Hg3Re4Nb4Ti4 (I4/mmm) by r²SCAN → shear modulus 73 GPa, E-modulus 191 GPa
MoN2 (10-12) surface (P6_3/mmc) by r²SCAN+rVV10 → surface energy γ 3.02 J m⁻²
L21 AlNbRu2 (100) surface by r²SCAN → surface energy γ 3.13 J m⁻²
Sc7W3O20 (Cmmm) by r²SCAN+U → crystallographic density Dx 5.54 g/cm³, formation energy ΔEcp relative to the most competing phases 51 meV/atom, density of states at the Fermi level 0.19 per eV per atom
Be2Sr3Ba3O8 (P-6) by r²SCAN → crystallographic density Dx 5.09 g/cm³, formation energy ΔEcp relative to the most competing phases 96 meV/atom, E_coh 5.43 eV atom⁻¹
LiMnSe2 (I-42d) by r²SCAN → formation energy from the elements -0.91 eV atom⁻¹
TiCd14Se16 (P-42_1m), Cu_i center by r²SCAN+rVV10 (remark: may include the filling of a band) → Eb of one added Cu atom -0.44 eV
Co2MoHfSi2 (102) surface (Pmc2_1) by RPBE → ΔE_N (RPBE) -0.93 eV
BiRu4Zr3 (R-3m) by r²SCAN+rVV10 → formation energy from the elements -0.48 eV atom⁻¹
TaNdO4 (P2_1/c) by HSE06 (remark: 4f levels left out) → calculated minimum direct band gap 5.35 eV
NdYB2N4 (C2) by r²SCAN (remark: 4f levels left out) → calculated electronic band gap 2.72 eV
RhSc2Te6 (P-31m) by r²SCAN+D4 → average volume per atom 29.0 A^3/atom
GeBr2 (P-3m1) by r²SCAN+D4 → net magnetic moment μ 0.00 μB/atom
NiTi7V7O28P (P1) by r²SCAN+U → formation energy from the elements -2.80 eV atom⁻¹
Mo2ZrO8 (C2) by r²SCAN+rVV10 → net magnetic moment μ 0.00 μB/atom
IrTbSe3 (Pnma) by HSE06 (remark: 4f levels left out) → calculated electronic band gap 0.97 eV
A15 Nb3Pt (Pm-3n), (310) surface by r²SCAN → WF 4.05 eV
V2CeO7 (100) surface (Pa-3), on: anion by r²SCAN+U → anion-site hydrogen adsorption energy ΔE_ads -1.07 eV
CuNbO3 (C2/m) by r²SCAN → compression modulus 94 GPa
KGeTaO5 (P-1) by r²SCAN → shear modulus 56 GPa, E-modulus 135 GPa
AcI3 (P63/m) by r²SCAN+rVV10 → average volume per atom 41.8 A^3/atom
InBiS3 (P321) by r²SCAN+rVV10 → average volume per atom 25.2 A^3/atom
AlNi15W2Sb2 (0001) surface (R-3m), slab: large by r²SCAN → H adsorption energy (r2SCAN) -0.49 eV, Cl adsorption energy (r2SCAN) -1.06 eV, E_ads(H) − E_ads(Cl) (r2SCAN) 0.57 eV
Mo4Ta8AsSe23 (P1) by r²SCAN+rVV10 → shear modulus 30 GPa, E-modulus 75 GPa
MgAs2N4 (R-3) by r²SCAN → compression modulus 153 GPa
Ge5O25As6 (11-20) surface (R-3) by r²SCAN+rVV10 (remark: about 0.5 eV less on a face of like energy) → semilocal ionization energy 10.39 eV, E_vac − E_CBM (semilocal DFT) 6.77 eV
Pt2ZnAl (I4/mmm) by r²SCAN → net magnetic moment μ 0.00 μB/atom
AlVFe2 (P4/mmm) by r²SCAN → calculated electronic band gap 0.25 eV
Ir4LaCsGe2Si2 (P4/mmm) by r²SCAN → crystallographic density Dx 9.62 g/cm³, E_coh 5.77 eV atom⁻¹, density of states at the Fermi level 0.366 per eV per atom
Al2Cd2Hf8N5 (P3m1) by r²SCAN → average surface energy of the equilibrium crystal shape 1.20 J m⁻², area fraction of the dominant facet family in the Wulff shape 50 %, equilibrium crystal shape (ECS) flatness 2.01, crystal elongation from the Wulff construction 1, particle sphericity from the Wulff construction 0.79, 5 nm particle formation energy -1.061 eV atom⁻¹
Al3CuLa2 (0001) surface (P6/mmm) by r²SCAN → surface energy γ 1.10 J m⁻²
Zn11Li13N12 (P1) by PBEsol → formation energy from the elements -0.34 eV atom⁻¹